Formula; Space group; System; Functional; Remark; Result
Pt2B; P63/mmc; Pb substituting for Pt, 1 in 16; DFT-r2SCAN; -; energy of substitution 1.1 eV
MgZrRhIn; F-43m, cubic; substitutional Hf on the Zr site, 1 in 16; SOGGA; -; "theoretical largest Eg near the Fermi energy 0.451 eV; theoretical E_gap (HOMO-LUMO) 0.451 eV"
Ti2ZrMoC4; R3m; neutral C vacancy (next to 3 Mo and 3 Ti), 32-atom cell, from the pure elements; DFT-r2SCAN; -; formation enthalpy 0.0 eV
Sr6SiSn2; P-62m, hexagonal; -; DFT-PBEsol; -; average volume per atom 35 Å³ per atom
MnFe3Te4; P-43m, cubic; -; DFT-PBEsol; not the ground state; ΔHf 0.1 eV atom⁻¹
Nb4AlSiC2; P-6m2, hexagonal; substitutional As on the Si site, 1 in 4; r2SCAN+SOC; -; energy of substitution -0.3 eV
Ta2NbMo8; C2/m, monoclinic; (100) facet, 7.8 Å film; DFT-r2SCAN; -; "mean distance to the closest neighbouring atom 2.671 Å; slab thickness between the outermost nuclei 6.717 Å; minimum distance between any two atoms 2.636 Å"
Cd4Hg2S5Se; P3m1, trigonal; -; B3LYP; -; "theoretical largest Eg near the Fermi energy 1.145 eV; theoretical E_gap (HOMO-LUMO) 1.145 eV"